Calculated properties

We ran rev-vdW-DF2 on the step in which adsorbed WOCl4 and adsorbed SiH3 react to give adsorbed WOCl3 and adsorbed SiH3Cl on Si-terminated tetragonal WSi2(112) (remark: further bonds break past the saddle) and found that its length of the breaking W-Cl bond in the transition state is 2.42 Å, its d(Cl–Si) at the transition state for the incipient bond is 2.62 Å, its magnitude of the TS imaginary frequency with the slab atoms held fixed is 157 cm^-1, its q_ads(TS), net Bader charge is -1.67 e and its zero-point energy contribution to the forward activation barrier is -0.05 eV.